Calculated properties

When Ga on In's site next to interstitial O in bixbyite In2O3 (space group Ia-3) (charge +1, spin 1/2, on the In site with 6 O at a mean 2.19 Å, about C1 symmetry, nucleus: O with 3 In at 2.11 to 2.26 Å and 1 Ga at 2.21 Å, 2.61 Å from the atom with the most spin) is calculated with DD-PBE0 on HSE06 geometries, the isotropic ¹⁷O hyperfine coupling a is -1.61 MHz, the axial ¹⁷O hyperfine coupling b (A∥ = a + 2b) is -4.30 MHz, the quadrupole coupling eQVzz/h of ¹⁷O is -1.97 MHz and the net spin on the atom (in its Voronoi cell) is 0.021 electrons. We ran RPBE//rev-vdW-DF2 on the reaction HI* → H* + I* on Ni-terminated δ-Ni2Si(100) (axes b < a < c) precovered with 6.7 I per nm² (1.05 nm² cell) (remark: not checked against measurements) and found that its reaction energy (each species adsorbed separately) is -0.52 eV. When an In atom (with a share of the trapped electrons; neighbours O at 2.06, 2.11 and 2.13 Å; nearest metal Ga at 2.64 Å; 5.34 Å from the defect) at interstitial H (charge -1; as a hydroxyl; nearest metals In at 2.5 Å, In at 2.7 Å, In at 2.7 Å, In at 2.7 Å and In at 2.8 Å) in non-crystalline In-Ga oxide of metal composition In:Ga = 2:1 is calculated with r²SCAN (remark: a learned potential made the glass; metals trap two of the electrons, and in HSE06 such forms are almost never as stable as charge +1; includes a lasting rearrangement of the glass), the gain of s electrons in the atom's sphere (relative to the same atom without the defect) is 0.11. When Ni(CO)4* dissociation to Ni(CO)3* + CO* on Ni2Al3(10-11)-Al is calculated with harmonic transition-state theory on rev-vdW-DF2 (remark: this method missed its lab check on barriers), the log10 of the forward rate constant in s⁻¹ (200 °C) is 9.8, the log10 of the forward rate constant in s⁻¹ (300 °C) is 10.2, the log10 of the forward rate constant in s⁻¹ (400 °C) is 10.5 and the log10 of the reaction probability per collision from the gas (300 °C) is 0.0. We ran PBEsol on HSE06 geometries on a Mg vacancy defect next to F substituting for O in MgO (space group Fm-3m, No. 225) (charge +1, spin 1, about Cs symmetry, nucleus: O with 5 Mg at 2.04 to 2.08 Å, 3.04 Å from the atom with the most spin, mean of 2 alike) (remark: HSE06, which gave the structure, may spread the hole too far) and found that its isotropic ¹⁷O hyperfine coupling a is -3.62 MHz, its axial ¹⁷O hyperfine coupling b (A∥ = a + 2b) is -9.24 MHz, its quadrupole coupling eQVzz/h of ¹⁷O is -1.49 MHz and its net spin on the atom (in its Voronoi cell) is 0.148 electrons. We ran PBEsol on HSE06 geometries on Ta substituting for Zr next to Si substituting for Zr in monoclinic ZrO2 (charge 0, spin 1/2, about C1 symmetry, nucleus: O with 1 Si at 1.69 Å and 2 Zr at 2.13 to 2.18 Å, 1.69 Å from the atom with the most spin) (remark: this charge is never the stable one) and found that its isotropic ¹⁷O hyperfine coupling a is -32.2 MHz, its axial ¹⁷O hyperfine coupling b (A∥ = a + 2b) is -7.94 MHz, its quadrupole coupling eQVzz/h of ¹⁷O is 2.12 MHz and its net spin on the atom (in its Voronoi cell) is 0.050 electrons. We ran r2SCAN-D4/SMD//B3LYP-D4 on the aqueous cleavage of the Hf-O bond of Hf(OH)F2-OHf(OH)3 (a cluster model of HfO2) by H3PO4 (3 further explicit waters, etchant at 1 mol/L, a path on which the metal first binds the new group) (remark: this method missed its lab check; includes the metal's uptake of water; the metal may hold too few waters; forms with a further bridge, which can be much lower, were left out) and found that its Gibbs energy of the reactant complex relative to the separated reactants (25 °C) is -115.5 kJ/mol, its Gibbs energy of the first transition state relative to the separated reactants (Hf-O forms, 25 °C) is -97.6 kJ/mol, its Gibbs energy of the first intermediate relative to the separated reactants (with the bond whole and a new group other than water on the metal, 25 °C) is -154.6 kJ/mol, its Gibbs energy of the second intermediate relative to the separated reactants (with the bond whole and a new group other than water on the metal, 25 °C) is -115.5 kJ/mol and its Gibbs energy of the product complex relative to the separated reactants (25 °C) is -133.2 kJ/mol. We ran HSE06 on r2SCAN geometries on an In atom (bonded to 5 O; 3.84 Å from the defect) at an O vacancy holding one H (charge +1; as H on metal; the missing O was bonded to 2 In and 1 Ga; nearest metals Ga at 1.8 Å, In at 2.1 Å, In at 2.6 Å, In at 3.2 Å and In at 3.7 Å) in amorphous In-Ga-Zn oxide (In:Ga:Zn = 3:1:1) (remark: such values missed their lab check, which had only other elements; a learned potential made the glass) and found that its quadrupole coupling C_Q of ¹¹⁵In is 263 MHz. When OH⁻-mediated Si–O bond scission in aqueous SiF3-OAl(OH)2(H2O) (a molecular model of aluminum silicate) (3 further explicit waters, etchant at 1 mol/L, associative path) is calculated with B3LYP-D4/C-PCM (remark: this method missed its lab check; rough, as its top isn't a saddle; the metal has fewer neighbors than in many solids, so may react far more easily than its film; the metal may hold too few waters; forms with a further bridge, which can be much lower, were left out), the Gibbs energy rise at 25 °C (between the two points that set ωB97M-V's barrier) is 37.3 kJ/mol. We ran PBEsol on HSE06 geometries on Ge substituting for Al next to Ga substituting for Al in w-AlN (charge 0, spin 1/2, about Cs symmetry, nucleus: N with 4 Al at 1.88 to 1.89 Å, 4.8 Å from the atom with the most spin) (remark: this charge is never the stable one; rough, as it's sensitive to the k-mesh) and found that its isotropic ¹⁴N hyperfine coupling a is 12.3 MHz and its axial ¹⁴N hyperfine coupling b (A∥ = a + 2b) is 0.28 MHz. When an O atom (bonded to 4 Zn; 3.44 Å from the defect) at an O vacancy holding one H (charge +1; as H on metal; the missing O was bonded to 4 Zn; nearest metals Zn at 1.7 Å, Zn at 2.0 Å, Zn at 2.2 Å, Zn at 2.7 Å and Zn at 3.2 Å) in non-crystalline Ga-Zn oxide of metal composition Ga:Zn = 1:2 is calculated with LAK on r2SCAN geometries (remark: such values missed their lab check; a learned potential made the glass), the quadrupole coupling C_Q of ¹⁷O is 1.69 MHz. We ran RPBE//rev-vdW-DF2 on the reaction CH3OH* → CH3O* + H* on Ru(10-15) precovered with 8.9 O per nm² (1.35 nm² cell) (remark: the layer rearranges into a higher form than its reference, and a lower one may exist; the search may have missed a lower arrangement of the layer; any barrier to entering the layer is left out) and found that its energy of the transition state relative to the gas-phase reactant is 1.06 eV. When Re on Si's site in zinc-blende SiGe (space group F-43m) (an ordered alloy, charge 0, spin 1/2, about D2d symmetry, nucleus: Si with 4 Ge at 2.40 Å, 7.85 Å from the atom with the most spin, mean of 4 alike) is calculated with HSE06 (remark: the isotropic part lacks core polarization), the principal ²⁹Si hyperfine value (smallest in size) is 1.29 MHz, the principal ²⁹Si hyperfine value (middle in size) is 1.31 MHz and the principal ²⁹Si hyperfine value (largest in size) is 1.83 MHz. When GaMe3 adsorbed on bare 4H-SiC(11-20) (coverage 0.93 per nm², intact) is calculated with r2SCAN+rVV10 (remark: this method missed its lab check; partly dissociated, with a bond stretched by over 18%; at best metastable, as a reacted form is lower in r2SCAN+rVV10), the adsorption energy (negative if bound) is -2.62 eV. When interstitial F in a-InGaZnO4 at a reduced density of 4.75 g/cm³ (at a site where it rests at charge -1 as a fluoride ion, with F bonded to In at 2.14 Å, In at 2.22 Å, Fermi level at the conduction band minimum, against ½F2) is calculated with HSE06 (relaxed in HSE06) (remark: a learned potential made the glass; not checked against measurements; one site in one model), the formation energy (charge -1) is -3.35 eV. We ran HSE06 on an O atom (bonded to 3 Hf at 2.01 to 2.14 Å; 2.9 Å from the defect's centre; 2.4 Å into the amorphous HfO2 from the interface) at an O vacancy with added 2 H (charge 0; 0.6 Å into the amorphous HfO2 from the interface) in a stack of amorphous HfO2 on amorphous SiO2 (remark: one small model of the interface; includes a wider rearrangement of the stack) and found that its intrinsic-atomic-orbital (IAO) charge of O (ground state) is -0.77 e. When a hydroxyl's O at interstitial H (charge +1) in amorphous indium gallium zinc oxide with an atomic ratio of In:Ga:Zn = 5:1:6 is calculated with r²SCAN (remark: such values missed their lab check; a learned potential made the glass; some sites aren't minima in HSE06; some sites include a lasting rearrangement of the glass), the size of the quadrupole coupling C_Q of ¹⁷O (mean over 30 sites) is 5.32 MHz, the size of the quadrupole coupling C_Q of ¹⁷O (lowest of 30 sites) is 3.24 MHz, the size of the quadrupole coupling C_Q of ¹⁷O (highest of 30 sites) is 7.04 MHz, the scatter (1σ) of the size of the quadrupole coupling C_Q of ¹⁷O (over 30 sites) is 1.14 MHz, the size of the quadrupole coupling C_Q of ¹⁷O (mean over the 11 sites where it's bonded to 2 In and 1 Zn) is 5.26 MHz and the size of the quadrupole coupling C_Q of ¹⁷O (mean over the 7 sites where it's bonded to 3 In) is 5.58 MHz. We ran PBEsol ΔSCF on r2SCAN geometries on an O vacancy defect next to an O vacancy defect in alpha-quartz GeO2 (space group P3_121, No. 152) (charge +2, atom: O with 3 Ge at 1.88 to 1.92 Å, 1.9 Å from the defect) (remark: such values missed their lab check; an unsure alignment) and found that its core-level O 1s binding-energy shift (relative to the perfect crystal) is 2.25 eV. We ran PBEsol on La-substituted Pbca Hf0.25Zr0.75O2 (antipolar orthorhombic), La/(all cations) = 12.5%, compensating O vacancy site fraction = 3.12% (stress-free, one quasi-random Zr21Hf7La4O62 cell) (remark: not checked against measurements) and found that its shortest edge of the pseudocubic cell is 5.081 Å, its middle edge of the pseudocubic cell is 5.157 Å and its longest edge of the pseudocubic cell is 5.285 Å. When the reaction Zr(cyclo[CCHCHCHCH])Cl3* → ZrCl3* + cyclo[CCHCHCHCH]* on Al-terminated D023-ZrAl3(110) is calculated with RPBE//rev-vdW-DF2 (remark: this method puts whole depositions too far uphill), the reaction energy (each species adsorbed separately) is 0.67 eV. We ran r2SCAN+rVV10 on pyridine adsorbed on bare diamond(100), with symmetric dimers (2×1) (coverage 0.99 per nm², intact) (remark: this method missed its lab check) and found that its adsorption energy (negative if bound) is -5.85 eV. When F-43m InSb containing 2.3×10²⁰ cm⁻³ of C_Sb defects (1.56% of Sb sites) (periodic array of neutral dopants, at the undoped r2SCAN+rVV10 lattice, no spin-orbit coupling) is calculated with LAK on r2SCAN geometries (remark: not checked against measurements), the dopant scattering potential for holes (rms matrix element times cell volume, between states 0.42 Å⁻¹ apart and 0.18 eV from the band edge) is 13 eV Å³. We ran LDA on perovskite SrTiO3 with 2 Ba for Sr and 2 Hf for Ti in 8 formula units (one quasi-random cell, stress-free, space group Cc, pseudocubic axes a ≤ b ≤ c) (remark: the same calculation in PBEsol on the r2SCAN+rVV10 structure missed its lab check) and found that its optical permittivity along a is 5.69, its optical permittivity along b is 5.69 and its optical permittivity along c is 5.49. When an isolated ZnO(0001) slab of 6 cation planes built from the P6_3mc wurtzite phase (2×2 cell, with 4 × (OH⁻ added on the positive face and H⁺ added on the negative face) per 36 Å² cell) is calculated with r2SCAN+rVV10 (remark: not checked against measurements; unsure, as the film's gap is nearly or fully closed in r2SCAN+rVV10; rough), the energy of a triplet state above the singlet is -0.2 eV. When a parallel bilayer of WSi2N4 midway between AbBcBbA BcCaCcB and AbBcBbA CaAbAaC stacking (under a vertical pressure of 4 GPa, sites lettered from the bottom, anions in capitals) is calculated with r2SCAN+rVV10 (remark: not checked against measurements), the energy (enthalpy) relative to AbBcBbA BcCaCcB stacking is 26.23 meV per unit cell and the interlayer spacing between the facing atomic planes is 2.808 Å. When NbN (space group Fm-3m, No. 225) (in biaxial tension in (100), equal strains in the plane, free along its normal) is calculated with r²SCAN (remark: in r2SCAN the structure is unstable, or nearly so, even before it's strained), the in-plane normal stress (along [010], at the highest stress, positive in tension) is 39.6 GPa, the in-plane normal stress (perpendicular to [010] in the plane, at the highest stress, positive in tension) is 39.6 GPa, the shortest Nb-N distance (among the unstrained crystal's neighbours, at the highest stress) is 2.09 Å and the longest Nb-N distance (among the unstrained crystal's neighbours, at the highest stress) is 2.51 Å. When an O atom (bonded to 2 In and 2 Zn; 2.66 Å from the defect) at an O vacancy holding one H (charge +1; as H on metal; the missing O was bonded to 2 In and 1 Zn; nearest metals In at 2.1 Å, Zn at 2.5 Å, Zn at 2.6 Å, In at 2.7 Å and Zn at 3.2 Å) in amorphous indium gallium zinc oxide with an atomic ratio of In:Ga:Zn = 2:1:2 is calculated with HSE06 on r2SCAN geometries (remark: such values missed their lab check; a learned potential made the glass), the quadrupole coupling C_Q of ¹⁷O is 2.86 MHz. When gaseous TeH(NEt2)⁺ (doublet, cation of: (diethylamido)hydridotellurium) is calculated with ωB97X-D3(BJ) (remark: the ion is at best metastable), the Hirshfeld charge on the Te atom is 0.51 e, the Hirshfeld charge on the lone H on the central Te is 0.05 e, the Hirshfeld charge on the diethylamido ligand is 0.44 e, the Hirshfeld spin population on the Te atom is 0.42, the Hirshfeld spin population on the lone H on the central Te is 0.01 and the Hirshfeld spin population on the diethylamido ligand is 0.57. We ran r2SCAN+rVV10 on the band of the bend of SiH bonded to Ge and two Si (2 modes per cell) at the reacting site after the step Br* + H* → HBr(g) (at two bonded surface atoms (Ge-Br and Ge-H)) on otherwise hydrogen-terminated Si(110) surface (1.3 nm² cell) (remark: the product may have lower forms) and found that its harmonic wavenumber (intensity-weighted mean) is 614 cm-1 and its harmonic wavenumber with D in place of H is 454 cm-1. When transition state 1 in the aqueous-phase Sc–N scission of the ScN model cluster Sc(OH)2(H2O)-NHSc(OH)2(H2O) by H3PO4 (3 further explicit waters, etchant at 1 mol/L, a path on which the metal first binds the new group; at this point: Sc-O forms) is calculated with ωB97M-V/SMD//B3LYP-D4, the Sc-O Wiberg bond order (forming bond) is 0.10. We ran r2SCAN+rVV10 on the reaction S-H* + AlMe3 → S-AlMe2* + CH4 (first ligand exchange) on Ge(100)-(2×1) with one SH and one H per dimer, all SH on the same side of the dimer row (1.28 nm² cell) (remark: this method missed its lab check on barriers) and found that its activation barrier (from the adsorbed state) is 0.54 eV, its transition-state energy (relative to the separated reactants) is -0.29 eV, its reverse barrier (from the adsorbed products) is 1.96 eV and its overall barrier (largest rise from any state to a later one, desorption included) is 0.54 eV. When decomposition of adsorbed CH3N(C)CHCNC to adsorbed CH3N(C)CHC and adsorbed CN on the Co(0001) surface is calculated with rev-vdW-DF2 (remark: this method missed its lab check), the activation barrier from the adsorbed reactant is 0.48 eV.